DFT results

## hexagonal GaInO₃ (P6₃/mmc), Pb_In, 16.7% Pb-doped
r²SCAN results
calculated largest energy gap near the Fermi level: 1.066 eV
calculated E_gap (HOMO-LUMO): 0.000 eV
lab value: undoped GaInO3 (β-Ga2O3 type, C2/m): band gap = 3.3 eV (approximate)

## ordered In₀.₂Ga₀.₂Al₀.₆P (Imm2), (100) surface plane, 7.8 Å thin film
HSE results
calculated VBM–CBM gap: 1.9 eV

## Cs₃H₂F (I4/mmm), (110) surface plane, 12.2 Å thin film
r²SCAN results
γ_surf: 0.1 J m-2

## NbZr₂LaO₈ (C2), neutral V_Zr (4-fold site), 24-atom supercell
TM results
calculated largest energy gap near the Fermi level: 1.407 eV
calculated E_gap (HOMO-LUMO): 0.000 eV

## laitakarite (Bi₄Se₃) (R3̄m), C_Se (3-fold site), 1 out of 12
HISS results
remark: doubtful
net spin magnetic moment per cell: 0.251 μ_B
highest spin moment of any atom: 0.048 μ_B

## pseudobrookite TiSc₂O₅, (001) surface plane, 10.0 Å thin film
HSE03 results
remark: doubtful: it includes the strain energy of another functional's geometry
γ_surf: 1.0 J m-2

## Ti₃Se₄ (C2/m), (010) surface plane, 3.5 Å thin film
r²SCAN results
E_vac − EF: 4.6 eV

## Tl₃ClBr₂ (C2/m), S_Cl, 1 out of 5
GGA-PBEsol results
remark: doubtful
energy of substitution: 2.1 eV

## AgCa₂ (Pnma), (110) surface plane, 5.3 Å thin film
HSE results
remark: doubtful: it includes the strain energy of another functional's geometry
γ_surf: 0.5 J m-2

## CuPdYLa (F4̄3m)
HSEsol+SOC results
near-Fermi-level density of states (DOS, window half-width ≈ 0.2 eV): 0.622 states/eV per atom

## VW4Si3 (I4/mcm), (100) surface, 9.6 Å film
r²SCAN results
γ_surf: 3.1 J m-2

## WMoO6 (Pm), sheet, 2 layers
HSE results
remark: doubtful
electron affinity χ: 6.8 eV

## permingeatite (Cu₃SbSe₄), Ga_Cu (site 2 of 2), 1 out of 12
N12 results
remark: doubtful: it includes the strain energy of another functional's geometry
energy of substitution: -0.4 eV

## ordered Mg₀.₂₅Zn₀.₇₅Se (P4̄3m), neutral V_Mg, 32-atom supercell
r²SCAN results
average displacement of first-nearest-neighbor atoms away from the defect site: -0.158 Å
largest displacement of a host atom: 0.158 Å

## Ga₄SrO₇ (C2/c)
DFT-LDA results
remark: doubtful: it includes the strain energy of another functional's geometry
formation energy from the elements: -2.3 eV/atom

## CsNa2TaS4 (I-42m), (100) surface, 3.6 Å film
GGA-PBEsol results
electron affinity χ: 3.2 eV

## Al₄CuNi₃ (Pmmm), Ge_Al (next to 8 Ni), 1 out of 16
DFT-LDA results
near-Fermi-level density of states (DOS, window half-width ≈ 0.4 eV): 0.325 states/eV per atom

## Mg6AuZn (I4/mmm)
GGA-PBEsol results
lowest zone-center optical phonon frequency (negative if imaginary): 52.60 cm-1

## Ca2HfTaN4 (P2/m), neutral N interstitial, 32-atom cell, from the pure elements
MACE-MPA-0 (machine-learned potential) results
formation enthalpy: 2.6 eV

## Ga₃CrTi₄ (I4/mmm), vanadium substituting for Ti, 1 out of 16
MS-PBEl results
near-Fermi-level density of states (DOS, window half-width ≈ 0.4 eV): 0.682 states/eV per atom

## SrCaPb2Te4 (P2/m), Sn substituting for Pb (site 1 of 2), 1 in 8
HSE results
calculated largest energy gap near the Fermi level: 1.975 eV
calculated E_gap (HOMO-LUMO): 1.975 eV

## CuSc₅Se₈ (F4̄3m)
B1WC results
calculated VBM–CBM gap: 1.9 eV

## ordered Ga₀.₈Al₀.₂P₀.₆As₀.₄ (R3m), (112̄0) surface plane, 3.9 Å thin film
TM results
remark: doubtful: it includes the strain energy of another functional's geometry
γ_surf: 0.7 J m-2

## TiCrSiN (R3m), (112̄0) surface plane, 8.7 Å thin film
r²SCAN results
mean nearest-neighbour (NN) spacing: 2.114 Å
slab thickness d between the centres of the outermost atoms: 7.296 Å
closest atom–atom distance: 1.928 Å